First-principles data

We ran DFT-HSE06 on the (110) surface of HfTiNbSi6 [Imm2] (6.9 Å film) and found that its work function is 3.8 eV.